According to DFT-PBEsol, NiSi [Pmmn] (+0.75% biaxial strain in the (001) plane) has a density of states within about 0.2 eV of the Fermi energy of 0.293 states/eV per atom and a Fermi-surface average of vF of 5.713 10⁵ m/s. According to DFT-r2SCAN, hexagonal Ga3Ti2Hf3 [P6_3/mcm] (biaxial ε∥ = +0.8%, (0001) plane) (remark: doubtful) has a density of states within about 0.4 eV of the Fermi energy of 0.655 states/eV per atom and a spin polarization near EF of -9.63 %.